Computed values

DFT (PBEsol) run on MgAg2La (110) (Fm-3m, no. 225), 10.1 Å thin film finished: electronic density of states near the Fermi level (within about 0.2 eV) = 0.792 states/eV per atom
DFT (PBEsol) run on Al3As2Sb (I-4m2), (100) surface, 8.3 Å film (remark: doubtful: it includes the strain energy of another functional's geometry) finished: surface formation energy = 0.70 J/m²
PET-OMAD-S (machine-learned potential) run on α-titanium (P6_3/mmc, no. 194), substitutional molybdenum impurity, +1.6% biaxial strain in the (0001) plane, 1/36 doping finished: substitutional energy = 0.49 eV
LDA (VWN) run on ordered Hf0.25Ti0.75 (P4/mmm, no. 123), tantalum dopant on a hafnium site, 1 of 8 replaced finished: electronic density of states near the Fermi level (within about 0.4 eV) = 1.714 states/eV per atom
SevenNet-l3i5 (machine-learned potential) run on IrCS4 (P2_1/c, no. 14) (remark: without LO-TO splitting) finished: top zone-centre optical mode = 1381 cm^-1
DFT (r2SCAN) run on Ni2Cu3 (001) (C2/m, no. 12), 3.9 Å thin film finished: mean nearest-neighbour (NN) spacing = 2.408 Å, height difference between the highest and lowest nuclei in the film = 2.853 Å, shortest interatomic distance = 2.405 Å
DFT (PBE) run on PdNiGeSi (110) (Pmm2, no. 25), 9.3 Å thin film finished: workfunction = 4.51 eV
DFT (PBEsol) run on Na2ZnHfO4 (C2/m, no. 12) finished: V/N = 11.5 A^3/atom
DFT (PBE) run on diamond cubic tin finished: electronic density of states near the Fermi level (within about 0.4 eV) = 0.106 states/eV per atom, highest Gamma-point phonon wavenumber of the calculated cell = 172.9 cm^-1
r²SCAN+D3(BJ)-ATM run on MoReS4 (Pm, no. 6) finished: electronic density of states near the Fermi level (within about 0.2 eV) = 0.497 states/eV per atom
GLLB-SC run on wurtzite magnesium telluride (10-10), 8.0 Å thin film finished: theoretical lowest direct band-gap energy E_dir = 4.731 eV; vs measured: bulk MgTe (β, wurtzite, P63mc): band gap 3.49 eV (direct)
DFT-LDA run on WMoSe2Te2 (Pm, no. 6), iron dopant on a molybdenum site, 1 of 4 replaced finished: theoretical E_LUMO − E_HOMO = 0.088 eV